Computed values

When PbMg2S3 in P3m1 is calculated with r2SCAN+rVV10, the volume is 26 Å³/atom.